DFT results

Compound & Space group & System & Method & Result & lab value \\
\hline
LaSnO & P4/nmm, #129 & - & r²SCAN & formation energy -2.4 eV/atom & - \\
melilite-type Er2Be2GeO7 & - & - & r²SCAN & bulk modulus 171 GPa & - \\
TlInS2-III & P63/mmc, #194 & - & HSE06 & theoretical band gap 0.9 eV & TlInS2 (C2/c): band gap 2.2 eV (indirect) \\
ZrSb & Cmcm & - & vdW-DF-cx & formation energy -0.8 eV/atom & - \\
Nb2AuAl3 & P4/mmm & - & r2SCAN, from the optical spectrum & plasma energy of the free electrons 4.47 eV & - \\
CaIn2Bi & P4/mmm, #123 & (1 1 1) surface plane & r2SCAN+rVV10 & work function 3.8 eV & - \\
CdAlSbTe & R3m, #160 & - & strained cells' levels (r2SCAN, without spin-orbit coupling) & holes' deformation potential 2.3 eV & - \\
Sr3Ir2Sn2 & Pbcm, #57 & - & r2SCAN+rVV10 & bulk modulus 64 GPa & - \\
MnFe2B4 & Immm, #71 & (1 1 2) surface plane & r²SCAN & surface energy 2.0 J/m2 & - \\
Hf2CBi & P63/mmc, #194 & (0001) surface plane & r²SCAN & surface energy 0.8 J/m2 & - \\
GdIrSi3 & I4mm, #107 & (1 1 2) surface plane & r²SCAN & surface energy 1.4 J/m2 & - \\
VFe2AlB4 & Pmmm, #47 & - & r²SCAN & bulk modulus 242 GPa & - \\
Al2GeTe & I-42d & - & r2SCAN, of the electrons alone, at long wavelengths & birefringence 0.029; refractive index 3.169 & - \\
Fe9ZnGe2 & P4/mmm & (113) surface & r²SCAN & surface energy 1.9 J/m2 & - \\
Mg2Hg & Pnma, #62 & - & PBEsol & net magnetic moment 0.0 μB/atom & - \\
Y5Ge4 & Cmce, #64 & - & r²SCAN & shear modulus 29 GPa; Young's modulus 76 GPa & - \\
CdZn4S5 & P3m1, #156 & - & r²SCAN & bulk modulus 73 GPa & - \\
Sr2LaSbO6 & P21/c, #14 & - & HSE06 & volume 15 Å³/atom & - \\
KAg4In8 & I4/mmm, #139 & - & r²SCAN & volume 23 Å³/atom & - \\
ZrSiPo & P4/nmm, #129 & - & rev-vdW-DF2 & density 7.60 g/cm³; energy above competing phases 1 meV/atom; states at Fermi level 0.28 per eV per atom & - \\
TaZn2Al & P4/mmm, #123 & - & r²SCAN & shear modulus 95 GPa; Young's modulus 234 GPa & - \\
TiSb12O20 & I23, #197 & - & r²SCAN & density-of-states mass of the electrons 3.10 mₑ; density-of-states mass of the holes 3.24 mₑ; electrons' least distance to the next band, among the states near their edge 0.00 eV; electron mass in the lightest direction 1.00 mₑ; electron mass in the heaviest direction 1.00 mₑ; distance from the electrons' edge to the other spin's 0.00 eV & - \\
CsMgGaF6 & Imma, #74 & - & r2SCAN+rVV10 & formation energy -3.4 eV/atom & - \\
CuGa5Se8 & P-42m, #111 & - & r²SCAN & lattice thermal conductivity along a at 300 K by the Boltzmann equation in r2SCAN 7.32 W/(m K); lattice thermal conductivity along b at 300 K by the Boltzmann equation in r2SCAN 7.32 W/(m K); lattice thermal conductivity along c at 300 K by the Boltzmann equation in r2SCAN 4.75 W/(m K); free path beyond which half of the heat is carried at 300 K by the Boltzmann equation in r2SCAN 97.2 nm; mean lattice thermal conductivity with one isotope of each element at 300 K by the Boltzmann equation in r2SCAN 6.60 W/(m K); share of the heat-carrying phonons' scattering that is by four-phonon collisions at 300 K by the Boltzmann equation in r2SCAN 10.2 % & - \\